Computed values

Calculations on the gas-phase reaction Mo(MeCp)(CO)2(NO) + Si(NH2)4 → Mo(NH2)(CO)2(NO) + Si(NH2)3(cyclo[C(CH3)CHCHCHCH]) (second reactant: a molecular model of an amino group; surface modeled: silicon nitride) with ωB97X-D3(BJ) (remark: another of the model's groups binds in the highest saddle, which may lie too low) yield a S(TS) − ΣS(isolated starting reactants) at 298 K and 1 bar for step 2 of 2 on the singlet path of -206.3 J/(mol K) and a zero-point correction to the barrier measured from the separated reactants for step 2 of 2 on the singlet pathway of 5.1 kJ/mol.

With ωB97X-D3(BJ), we obtain for the gas-phase formation of RhH(CO)₂ and Al(CH₃)₂Cl from RhCl(CO)₂ and AlH(CH₃)₂ via ligand exchange a S(TS) − ΣS(isolated starting reactants) at 298 K and 1 bar for step 2 of 2 on the singlet path of -198.4 J/(mol K) and a zero-point correction to the barrier measured from the separated reactants for step 2 of 2 on the singlet pathway of 9.5 kJ/mol.

With ωB97X-D3(BJ), we obtain for the insertion channel of the gas-phase SiH₂ + SiH₄ reaction leading to Si₂H₆ a transition-state entropy at 298 K and 1 bar (relative to the separated reactants, singlet path) of -121.7 J/(mol K) and a zero-point contribution to the transition-state enthalpy (relative to the separated reactants, singlet path) of 13.0 kJ/mol.

Calculations on the gas-phase ligand exchange SiF4 + Al(CH3)2Cl → SiClF3 + Al(CH3)2F with ωB97X-D3(BJ) yield a S(TS) − ΣS(isolated starting reactants) at 298 K and 1 bar for step 1 of 2 on the singlet path of -173.2 J/(mol K) and a zero-point correction to the barrier measured from the separated reactants for step 1 of 2 on the singlet pathway of 3.9 kJ/mol.

Calculations on the gas-phase ligand exchange Ti(CH3)Cl3 + AlH3 → TiHCl3 + AlH2(CH3) with ωB97X-D3(BJ) yield a S(TS) − ΣS(isolated starting reactants) at 298 K and 1 bar for step 1 of 2 on the singlet path of -149.5 J/(mol K) and a zero-point correction to the barrier measured from the separated reactants for step 1 of 2 on the singlet pathway of 11.9 kJ/mol.

With ωB97X-D3(BJ), we obtain for the gas-phase formation of TiClF₃ and BCl₂F from TiF₄ and BCl₃ via ligand exchange a transition-state entropy at 298 K and 1 bar (relative to the separated reactants, singlet path) of -145.7 J/(mol K) and a zero-point contribution to the transition-state enthalpy (relative to the separated reactants, singlet path) of 1.4 kJ/mol.

With ωB97X-D3(BJ), we obtain for the gas-phase ligand exchange SiCl4 + AlH3 → SiHCl3 + AlH2Cl a S(TS) − ΣS(isolated starting reactants) at 298 K and 1 bar for step 2 of 2 on the singlet path of -137.2 J/(mol K) and a zero-point correction to the barrier measured from the separated reactants for step 2 of 2 on the singlet pathway of 13.0 kJ/mol.